DFT results

| formula | symmetry | system | functional | remark | result |
|---|---|---|---|---|---|
| TiVCo2Si2 | Pmc21 | -2.4% uniaxial strain along [001] | PET-OMat-S (machine-learned potential) | - | energy difference ΔE with respect to the unstrained lattice 4.592 meV per atom; σ (uniaxial, tension positive) -4.756 GPa |
| orthorhombic CaCl$_2$ | Pnnm | -1% biaxial strain in the (100) plane | MACE-MPA-0 (machine-learned potential) | doubtful | energy difference ΔE with respect to the unstrained lattice 0.473 meV per atom; direction-averaged in-plane stress σ$_{ip}$ (positive for tension) -0.249 GPa |
| Pb3Sn3STe5 | Pmmm | -0.75% uniaxial strain along [001] | PET-OMAD-S (machine-learned potential) | - | energy difference ΔE with respect to the unstrained lattice 0.204 meV per atom; σ (uniaxial, tension positive) -0.249 GPa |
| CoAg2Cu | Pmm2 | +3% biaxial strain in the (001) plane, other dimensions held | EAM (force field) | - | energy difference ΔE with respect to the unstrained lattice 20.43 meV per atom; direction-averaged in-plane stress σ$_{ip}$ (positive for tension) 6.986 GPa |